Calculations on orthorhombic Pca2_1 Hf0.5Zr0.5O2 with La and Ti on 12.5% and 6.25% of the cation sites and compensating V_O on 3.12% of the O sites (fully relaxed at zero stress, one Hf13Zr13La4Ti2O62 special quasirandom structure, uniform switching path that exchanges the polar and spacer layers) with r2SCAN+rVV10 (remark: includes an atom's hop to another site) yield a mean travel of the anions relative to the cations of 0.457 Å and an effective charge of an anion over its travel of -1.98 e.

Calculations on cation-codoped polar orthorhombic Hf0.5Zr0.5O2 containing Ca (6.25% of cation sites) and Nb (12.5% of cation sites) (zero stress, single Hf13Zr13Nb4Ca2O64 SQS, homogeneous polarization switching via the tetragonal phase) with r2SCAN+rVV10 (remark: the tetragonal structure is no minimum here, so the path may pass by others) yield a mean travel of the anions relative to the cations of 0.572 Å and an effective charge of an anion over its travel of -1.96 e.

With r2SCAN+rVV10, we obtain for wurtzite AlN with Zn on 25% of the cation sites and Si on 25% of the cation sites (stress-free, one quasi-random Al24Zn12Si12N48 cell, uniform polarization reversal through the layered hexagonal structure) a mean travel of the anions relative to the cations of 1.221 Å and an effective charge of an anion over its travel of -2.96 e.

Calculations on polar Pca2₁ HfO2 containing Sr on 3.12% of cation sites together with compensating O-site vacancies on 1.56% of O sites ((001)-oriented film at +1% epitaxial strain, biaxial, one Hf31SrO63 special quasirandom structure, uniform switching through the t-phase) with r2SCAN+rVV10 (remark: the tetragonal structure is no minimum here, so the path may pass by others) yield a mean travel of the anions relative to the cations of 0.517 Å and an effective charge of an anion over its travel of -1.91 e.

Calculations on wurtzite AlN co-doped with Zn (12.5% of cation sites) and Ti (12.5% of cation sites) (unstressed, one Al36Zn6Ti6N48 SQS, uniform polarity inversion across the flat-layer hexagonal state) with r2SCAN+rVV10 yield a mean travel of the anions relative to the cations of 1.159 Å and an effective charge of an anion over its travel of -3.00 e.

Calculations on polar Pca2₁ ZrO2 containing Ba on 3.12% of cation sites together with compensating O-site vacancies on 1.56% of O sites ((111) layer under equibiaxial strain of +1%, one Zr31BaO63 special quasi-random cell, domain-wall-free switching through Pbcm with oxygen displaced across the cation layers) with r2SCAN+rVV10 yield a mean travel of the anions relative to the cations of 0.704 Å and an effective charge of an anion over its travel of -2.03 e.

Calculations on orthorhombic Pca2_1 HfO2 with Y and Ge on 12.5% and 6.25% of the cation sites and compensating V_O on 3.12% of the O sites (fully relaxed at zero stress, one Hf26Y4Ge2O62 special quasirandom structure, uniform switching path that exchanges the polar and spacer layers) with r2SCAN+rVV10 yield a mean travel of the anions relative to the cations of 0.456 Å and an effective charge of an anion over its travel of -1.96 e.

Calculations on polar Pca2₁ HfO2 containing Fe on 6.25% of cation sites together with compensating O-site vacancies on 1.56% of O sites (fully relaxed at zero stress, one Hf30Fe2O63 special quasirandom structure, uniform switching path that exchanges the polar and spacer layers) with r2SCAN+rVV10 yield a mean travel of the anions relative to the cations of 0.542 Å and an effective charge of an anion over its travel of -1.94 e.

Calculations on polar Pca2₁ Hf0.5Zr0.5O2 containing Gd on 6.25% of cation sites together with compensating O-site vacancies on 1.56% of O sites (zero external stress, single Hf15Zr15Gd2O63 SQS cell, concerted ferroelectric switching by O migration across the cation layers via Pbcm) with r2SCAN+rVV10 yield a mean travel of the anions relative to the cations of 0.702 Å and an effective charge of an anion over its travel of -2.02 e.

Calculations on orthorhombic Pca2_1 HfO2 with Gd and Ce on 6.25% and 3.12% of the cation sites and compensating V_O on 1.56% of the O sites (zero external stress, single Hf29Gd2CeO63 SQS cell, concerted ferroelectric switching by O migration across the cation layers via Pbcm) with r2SCAN+rVV10 yield a mean travel of the anions relative to the cations of 0.715 Å and an effective charge of an anion over its travel of -2.05 e.

Calculations on polar orthorhombic (Pca21) Hf0.5Zr0.5O2 with Al on 6.25% of the cation sites and compensating vacancies on 1.56% of the O sites ((001) film at -2% biaxial strain, one quasi-random Hf15Zr15Al2O63 cell, uniform polarization reversal through the tetragonal structure) with r2SCAN+rVV10 yield a mean travel of the anions relative to the cations of 0.516 Å and an effective charge of an anion over its travel of -2.04 e.

With r2SCAN+rVV10, we obtain for polar orthorhombic (Pca21) HfO2 with Lu on 6.25% of the cation sites and compensating vacancies on 1.56% of the O sites (stress-free, one quasi-random Hf30Lu2O63 cell, uniform polarization reversal through the tetragonal structure) (remark: the tetragonal structure is distorted) a mean travel of the anions relative to the cations of 0.541 Å and an effective charge of an anion over its travel of -1.95 e.

Calculations on HfO2 (Pca2₁) doped with Ce at 6.25% of the cation sublattice ((001) film, -3% biaxial strain, Hf30Ce2O64 SQS cell, homogeneous polarization switching with polar and spacer layers interchanged) with r2SCAN+rVV10 yield a mean travel of the anions relative to the cations of 0.595 Å and an effective charge of an anion over its travel of -2.05 e.

Calculations on polar orthorhombic (Pca21) Hf0.5Zr0.5O2 with La on 12.5% of the cation sites and Ta on 12.5% of the cation sites (stress-free, one quasi-random Hf12Zr12La4Ta4O64 cell, uniform polarization reversal with the polar and spacer layers swapping roles) with r2SCAN+rVV10 (remark: the polar phase is strongly distorted) yield a mean travel of the anions relative to the cations of 0.444 Å and an effective charge of an anion over its travel of -1.97 e.

Calculations on wurtzite AlN co-doped with Mg (16.7% of cation sites) and Hf (16.7% of cation sites) (unstressed, one Al32Mg8Hf8N48 SQS, uniform polarity inversion across the flat-layer hexagonal state) with r2SCAN+rVV10 yield a mean travel of the anions relative to the cations of 1.106 Å and an effective charge of an anion over its travel of -3.00 e.

With r2SCAN+rVV10, we obtain for ZrO2 (Pca2₁) doped with Ti at 6.25% of the cation sublattice (zero external stress, single Zr30Ti2O64 SQS cell, concerted ferroelectric switching by O migration across the cation layers via Pbcm) a mean travel of the anions relative to the cations of 0.708 Å and an effective charge of an anion over its travel of -2.02 e.